Calculated properties

1. (110) tetragonal Hf-Ta-Mn compound HfTaMn2 surface (P4/mmm), 8.7 Å film: GGA-PBEsol surface formation energy 2.74 J/m2
2. (001) tetragonal Pt-Ni compound PtNi2 surface (I41/amd), 11.0 Å film: r²SCAN surface formation energy 2.07 J/m2